* As1 Cl1 Mg2 (space group P3m1), biaxially strained by +1.2% in the (0001) plane: PBEsol (remark: without LO-TO splitting) top zone-centre optical mode 329 1/cm
* ordered Mg0.5Zn0.5GeO3 (space group Cm): PBE theoretical Eg^dir 1.696 eV
* Ir2 Pt1 Si4 Ti1 (space group Pm), -1% axial strain in the [010] direction: r²SCAN lattice constant a 5.745 Å, b-axis lattice constant 3.647 Å, c-axis length 6.022 Å, density 10.09 g/cc, mean distance to the closest neighbouring atom 2.414 Å, minimum distance from Ti to its nearest neighbors 2.580 Å
* Co1 Hf1 Si1 (space group F-43m): PBEsol average volume per atom 16 A^3/atom